DFT results

A surface Mo atom (bonded to 10 Mo, and to Co of the adsorbate; 0.1 Å above the adsorbate-free surface's top heavy atom; one of 3 alike) beside the adsorbed product of the step Co(C5H5)(CO)* → Co(C5H5)* + CO* (earlier: CoCp(CO)2 dissociates at its bond to CO) on uncovered (110) face of molybdenum (0.89 nm⁻² coverage) was studied in PBEsol ΔSCF on r2SCAN+rVV10 geometries (remark: its lab check passed, but had no case like this; the product may have lower forms), where its Mo 3d5/2 binding energy (referenced to the Fermi level, calibrated to one measured line) equals 227.82 eV and its Mo 3d5/2 chemical shift referenced to the substrate's own Mo 3d5/2 line equals -0.08 eV.